Calculated properties

Q: What does r²SCAN+rVV10 give for C4H8AgNO2S (P212121, orthorhombic)?
A: The ratio of bulk to shear moduli (K/G) is 2.45, the longitudinal elastic wave velocity (v_l) is 3.69 km/s, the shear sound velocity is 1.90 km/s, the mean sound speed is 2.13 km/s, the Debye temperature is 300 K and the minimal lattice thermal conductivity (k_min) is 0.94 W m-1 K-1.

Task: estimate the DFT-r2SCAN result for Sc3Co2Ge4 (C2/m, monoclinic).
Answer: total magnetic moment per atom 0.00 μB per atom

Q: What does DFT-r2SCAN give for SrAgGe (Imm2)?
A: The Sr-4d N(E_F) per eV per Sr atom is 0.36, the Ag-4d N(E_F) per eV per Ag atom is 0.032, the Ge-4s N(E_F) per eV per Ge atom is 0.048 and the Ge-4p N(E_F) per eV per Ge atom is 0.25.

Q: What does r²SCAN+U shifted to the HSE06 gap give for Sr7CaMn3Ti5O24 (Cm, monoclinic)?
A: The n (E ∥ c, λ = 589 nm) is 2.44, the refractive index at 589 nm for light polarized along b is 2.52 and the index of refraction along a at a wavelength of 589 nm is 2.53.